Computed values

HSE06 predicts that AlInAg2S2Se2 (C2, no. 5) has a mean distance d_avg of the 4 nearest atoms from the Ag site of 2.632 Å.